1. IrPt (space group P4/mmm): PBE ρ_0 × λ (∥ c) 3.642 10⁻¹⁶ Ω m²
2. periclase (MgO), neutral F interstitial (F_i), 54-site supercell: PBEsol M_tot per cell 1 μ_B, highest spin moment of any atom 0.567 μ_B
3. AlCl3 (space group C2/m), sheet, 3 monolayers: PBE+D3(BJ) theoretical lowest direct bandgap 5.327 eV
4. K2S (space group Fm-3m), (111) slab, film thickness 8.5 Å: PBE ionization energy 3.07 eV
5. TiTaAlC (space group P-3m1), substitutional Si on the Al site (Si_Al), substituted fraction x = 1/8: r2SCAN+SOC density of states within about 0.4 eV of the Fermi energy 0.303 states/eV per atom
6. rock-salt KCl (space group Fm-3m), (001) slab, film thickness 15.6 Å: WC (remark: doubtful: it includes the strain energy of another functional's geometry) E_surf 0.11 J/m2; vs measured: surface energy 0.11 J/m² ((001) face, extrapolated to 0 K, cleavage or contact angle)
7. Y2CH2 (space group P-3m1), substitutional B on the C site (B_C), substituted fraction x = 1/6: SCAN density of states within about 0.4 eV of the Fermi energy 0.272 states/eV per atom
8. CdHg2SeTe2 (space group P3m1), (11-20) slab, film thickness 9.2 Å: r²SCAN ionization energy 5.37 eV
9. MgCd2ZnSe4 (space group I-4), neutral Cd vacancy (site 2 of 2), 32-atom cell: PBEsol+D3 (remark: doubtful: the moment doesn't fit the electron count, so bands are partly filled on this k-mesh) M_tot per cell 1.186 μ_B, highest spin moment of any atom 0.273 μ_B
10. Ti9WGe6 (space group Amm2), neutral missing Ge atom (v_Ge) (site 4 of 4), 32-site supercell: PBEsol density of states within about 0.4 eV of the Fermi energy 0.825 states/eV per atom
11. cubic ReO3 (space group Pm-3m), V substituting for Re, 1 in 8: r²SCAN (remark: doubtful) substitution energy E_sub -1.54 eV
12. Sc2In3AlN6 (space group C2/m): PBEsol conduction-band effective mass 0.22 m₀
13. WMoS2Se2 (space group P3m1), substitutional Bi on the S site (Bi_S) (next to 3 W), +1.5% biaxial strain in the (0001) plane, 1/8 doping: PBE+D3(BJ) a-axis length 3.261 angstrom, unit-cell parameter c 12.68 angstrom, average nearest-neighbor distance at the 3-coordinate dopant site 2.863 angstrom, relative change in volume per atom 2.542 %
14. FeAsS (space group P21/c), (010) slab, film thickness 11.2 Å: LDA (remark: doubtful) E_vac − E_CBM 4.92 eV
15. tetragonal BaFe2As2 (space group I4/mmm): MACE-MPA-0 (machine-learned potential) heat of formation -0.53 eV per atom
16. Nb2MoWSe8, sheet: r²SCAN average nearest-neighbor distance 2.550 angstrom, geometric thickness (center to center of the outermost atoms) 3.464 angstrom, a-axis length 6.803 angstrom, unit-cell edge length b 11.79 angstrom, W–neighbour distance averaged over the 6 closest atoms 2.546 angstrom, Mo–neighbour distance averaged over the 6 closest atoms 2.558 angstrom